DFT results

optB88-vdW//rev-vdW-DF2 gives CH3NH adsorbed on the Al-terminated (110) surface of γ-TiAl (remark: the same calculation in rev-vdW-DF2 missed its lab check) a formation energy referenced to gas-phase CH4, NH3 and H2 of -0.14 eV.